{"compound": "palladseite (Pd17Se15)", "experimental value": "density = 8.33 g/cm³ (palladseite, cubic)", "method": "r2SCAN", "density [g/cm3]": 8.13, "decomposition energy ΔEd (compound minus competing phases) [meV atom⁻¹]": -5, "E_coh per atom [eV per atom]": 3.74, "density of states at the Fermi energy [per eV per atom]": 0.43}
{"compound": "triclinic BaCdAs2O7", "space_group": "P-1", "method": "r²SCAN+rVV10", "density [g/cm3]": 5.38, "decomposition energy ΔEd (compound minus competing phases) [meV atom⁻¹]": -8, "E_coh per atom [eV per atom]": 4.62}
{"compound": "monoclinic Bi4Te5S", "space_group": "Cm", "method": "r²SCAN+rVV10", "density [g/cm3]": 7.44, "decomposition energy ΔEd (compound minus competing phases) [meV atom⁻¹]": 28, "E_coh per atom [eV per atom]": 2.85}
{"compound": "monoclinic Zr6P2O", "space_group": "C2/m", "method": "r2SCAN", "density [g/cm3]": 6.49, "decomposition energy ΔEd (compound minus competing phases) [meV atom⁻¹]": 24, "E_coh per atom [eV per atom]": 6.29, "density of states at the Fermi energy [per eV per atom]": 0.52}
{"compound": "rhombohedral YHfAs2", "space_group": "R-3m", "method": "r2SCAN", "density [g/cm3]": 7.92, "decomposition energy ΔEd (compound minus competing phases) [meV atom⁻¹]": 19, "E_coh per atom [eV per atom]": 5.52, "density of states at the Fermi energy [per eV per atom]": 0.38}
{"compound": "AgCuHgSiS4", "space_group": "I-4", "method": "r2SCAN", "density [g/cm3]": 5.30, "decomposition energy ΔEd (compound minus competing phases) [meV atom⁻¹]": 7, "E_coh per atom [eV per atom]": 3.42}
{"compound": "cubic Laves phase LaAl2", "space_group": "Fd-3m", "experimental value": "density = 4.74 g/cm³ (X-ray density)", "method": "r²SCAN+rVV10", "density [g/cm3]": 4.80, "decomposition energy ΔEd (compound minus competing phases) [meV atom⁻¹]": -73, "E_coh per atom [eV per atom]": 4.45, "density of states at the Fermi energy [per eV per atom]": 0.61}
{"compound": "orthorhombic La2HfN3", "space_group": "Immm", "method": "r2SCAN", "density [g/cm3]": 8.14, "E_coh per atom [eV per atom]": 6.31, "density of states at the Fermi energy [per eV per atom]": 0.101}
{"compound": "triclinic CaMn4Si5O15", "space_group": "P-1", "experimental value": "density = 3.6 g/cm³ (rhodonite, natural mineral)", "method": "r²SCAN+U", "density [g/cm3]": 3.60, "decomposition energy ΔEd (compound minus competing phases) [meV atom⁻¹]": -5}
{"compound": "Sc3VO6", "space_group": "Ibca", "method": "r²SCAN+U", "density [g/cm3]": 4.06}
{"compound": "TiNiSi-type DyPdAl", "method": "r2SCAN", "density [g/cm3]": 8.35, "decomposition energy ΔEd (compound minus competing phases) [meV atom⁻¹]": -50, "density of states at the Fermi energy [per eV per atom]": 0.42}
{"compound": "monoclinic Na2Cu4In3", "space_group": "C2/m", "method": "r2SCAN", "density [g/cm3]": 6.67, "decomposition energy ΔEd (compound minus competing phases) [meV atom⁻¹]": 223, "E_coh per atom [eV per atom]": 2.69, "density of states at the Fermi energy [per eV per atom]": 0.28}
{"compound": "trigonal KLa2Te3", "space_group": "P-3m1", "method": "r²SCAN+rVV10", "density [g/cm3]": 5.29, "decomposition energy ΔEd (compound minus competing phases) [meV atom⁻¹]": 9, "E_coh per atom [eV per atom]": 4.58, "density of states at the Fermi energy [per eV per atom]": 0.34}
{"compound": "tetragonal Zr2Cu2Si3", "space_group": "P4/nmm", "method": "r2SCAN", "density [g/cm3]": 6.02, "decomposition energy ΔEd (compound minus competing phases) [meV atom⁻¹]": 31, "E_coh per atom [eV per atom]": 5.34, "density of states at the Fermi energy [per eV per atom]": 0.37}
{"compound": "cubic Ag2O", "experimental value": "density = 7.1 g/cm³ (293 to 298 K), cohesive energy = 2.92 eV per atom (heats of formation)", "method": "r²SCAN+rVV10", "density [g/cm3]": 7.28, "E_coh per atom [eV per atom]": 3.19}
{"compound": "orthorhombic Cu6AlGe", "space_group": "Pmm2", "method": "r2SCAN", "density [g/cm3]": 8.18, "decomposition energy ΔEd (compound minus competing phases) [meV atom⁻¹]": 16, "E_coh per atom [eV per atom]": 3.94, "density of states at the Fermi energy [per eV per atom]": 0.28}
{"compound": "La5AgSe8", "space_group": "I-4", "method": "r²SCAN+rVV10", "density [g/cm3]": 6.46, "decomposition energy ΔEd (compound minus competing phases) [meV atom⁻¹]": 17, "E_coh per atom [eV per atom]": 5.37}
{"compound": "YAlSe3", "space_group": "P21/c", "method": "r2SCAN", "density [g/cm3]": 4.23, "decomposition energy ΔEd (compound minus competing phases) [meV atom⁻¹]": 47, "E_coh per atom [eV per atom]": 4.61}
{"compound": "orthorhombic Sr3Cu3Zn", "space_group": "Imm2", "method": "r2SCAN", "density [g/cm3]": 4.65, "decomposition energy ΔEd (compound minus competing phases) [meV atom⁻¹]": 35, "E_coh per atom [eV per atom]": 2.73, "density of states at the Fermi energy [per eV per atom]": 0.49}
{"compound": "trigonal SrMg2O3", "space_group": "P-3m1", "method": "r2SCAN", "density [g/cm3]": 4.38, "decomposition energy ΔEd (compound minus competing phases) [meV atom⁻¹]": 205, "E_coh per atom [eV per atom]": 5.06}
{"compound": "Al2GeSe", "space_group": "I-42d", "method": "r2SCAN", "density [g/cm3]": 3.60, "decomposition energy ΔEd (compound minus competing phases) [meV atom⁻¹]": 13, "E_coh per atom [eV per atom]": 3.83}
{"compound": "orthorhombic Ca3PdSb2", "space_group": "Pnma", "method": "r²SCAN+rVV10", "density [g/cm3]": 4.74, "decomposition energy ΔEd (compound minus competing phases) [meV atom⁻¹]": -23, "E_coh per atom [eV per atom]": 3.91}
{"compound": "tetragonal Sr4CdO5", "space_group": "I4/m", "method": "r2SCAN", "density [g/cm3]": 5.54, "decomposition energy ΔEd (compound minus competing phases) [meV atom⁻¹]": 19, "E_coh per atom [eV per atom]": 4.86}
{"compound": "InMo3S3", "space_group": "P63/m", "method": "r2SCAN", "density [g/cm3]": 5.68, "decomposition energy ΔEd (compound minus competing phases) [meV atom⁻¹]": 27, "E_coh per atom [eV per atom]": 4.62}